First-principles data

With r2SCAN, we obtain for BeRu48Ta16 (No. 156) (no spin) a mass per unit volume of 13.61 g/cm³, an atomisation energy per atom of 6.59 eV/atom and a D(EF) of 0.935 per eV per atom. With r2SCAN, we obtain for Y2Hf2N3 (R-3m) a rigidity modulus of 128 GPa and an elastic modulus of 310 GPa. With r²SCAN+U, we obtain for MnCo4Ba5O14 (No. 4) a mass per unit volume of 6.01 g/cm³ and an energy relative to competing phases of 14 meV atom⁻¹. Calculations on SnHgAg2Te2Se2 (No. 5) with HSE06+D3 yield a theoretical energy gap of 0.52 eV. Calculations on the (001) surface of AgIn2AsTe2 (I-4m2) with the study of adsorption in HSE06 (starting from r²SCAN+rVV10's structures) (remark: at this coverage) yield an E_ads(H) from HSE06 of 1.76 eV. Calculations on Ca2Al3Si (R-3m) with r2SCAN yield an E_f of -0.37 eV/atom. With r2SCAN, we obtain for the He_i defect in Ti3Hf2Si4 (No. 14) (remark: in a cell of 18 atoms) a binding energy of a single interstitial He atom of -2.81 eV and a lattice volume expansion due to a single helium interstitial of 5.1 Å3. With r²SCAN+rVV10, we obtain for Sn4In8Cd3CoAs16 (No. 119) a bulk modulus of 60 GPa. Calculations on Sc5CN4 (I4/m) with r²SCAN+rVV10 yield a bulk modulus of 204 GPa. With r2SCAN, we obtain for the V_O^{0} defect in AuLaO (No. 129) a total magnetic moment change ΔM upon vacancy formation of 0.00 μ_B. Calculations on Ta2Mn3Si (P63/mmc) with r2SCAN yield a theoretical energy gap of 0.00 eV. Calculations on the H_i defect in Ni2Pr (No. 227) with r2SCAN (remark: 4f moments left out) yield a binding energy of a single interstitial H atom of 0.29 eV, a lattice volume expansion due to a single hydrogen interstitial of 4.7 Å3 and a net cell magnetic moment change ΔM for one added H atom of 0.00 μ_B. With r2SCAN, we obtain for MoHfO4 (No. 65) a volume per atom of 12.1 Å³/atom. Calculations on Sr3Ga2O6 (R-3m) with r2SCAN yield an E_f of -2.61 eV/atom. With r²SCAN+rVV10, we obtain for WPb2O5 (No. 12) a volume per atom of 17.1 Å³/atom. With r2SCAN, we obtain for CdZn4O5 (Cmc21) a volume per atom of 12.6 Å³/atom. With r²SCAN, without spin-orbit coupling, over all directions, we obtain for Mg5CdS6 (P31m) a CBM effective mass of 0.29 m_e. Calculations on the (01-12) surface of delafossite CuFeO2 (R-3m) with r²SCAN+U+rVV10 yield an ionization potential (IP) of 5.43 eV. With r2SCAN, we obtain for GaLa3N (No. 140) (no spin) a mass per unit volume of 6.40 g/cm³, an atomisation energy per atom of 4.84 eV/atom and a D(EF) of 0.464 per eV per atom. Calculations on Ti2GeSi (No. 11) (compare: elements) with RPBE yield a volume calculated with the RPBE functional of 15.92 Å³/atom and a RPBE formation energy of -0.645 eV/atom. Calculations on the N_i defect in Cu2Ba2S3 (No. 12) with r²SCAN+rVV10, against HSE06's band edges yield a donor depth below Ec of 1.21 eV, a defect acceptor level above the valence band edge of 0.43 eV and an ionization energy of the deepest defect level, measured from the nearer band edge of 0.56 eV. Calculations on ZnMgTe2 (No. 31) with DD-RSH-CAM yield a theoretical band gap energy Eg from DD-RSH-CAM of 3.28 eV. With r2SCAN, we obtain for Bi3FeO6 (Cmc21) (remark: without LO-TO splitting) a highest optical phonon frequency at Γ of 610 1/cm. With r2SCAN, we obtain for In2(N2H6)F8·2H2O (No. 2) an electronic dielectric permittivity εel (r2SCAN meta-GGA) of 2.25. With r²SCAN+rVV10, we obtain for Ag2SrSe2 (No. 164) a magnetic moment of 0.00 μB/atom. With r2SCAN, we obtain for a (100)-oriented surface of Au2LiSi (No. 62) a surface formation energy of 0.62 J/m². Calculations on Mg2BaO3 (No. 71) (no spin) with r2SCAN yield a theoretical Eg^dir of 3.93 eV. Calculations on RuWTa2 (No. 225) with r2SCAN yield a mass per unit volume of 16.56 g/cm³, an energy relative to competing phases of -17 meV atom⁻¹, an atomisation energy per atom of 7.87 eV/atom and a D(EF) of 0.25 per eV per atom. With r²SCAN+rVV10, we obtain for a (110)-oriented surface of niobium arsenide (No. 109) a surface formation energy of 2.26 J/m². With r²SCAN+rVV10, we obtain for Sc3Sb2S (No. 164) an E_f of -1.42 eV/atom. With HSE06, we obtain for AlNa3P2 (No. 72) a theoretical energy gap of 2.17 eV. With r²SCAN+rVV10, we obtain for Na2Co(CO3)2 (R-3) a rigidity modulus of 39 GPa and an elastic modulus of 102 GPa.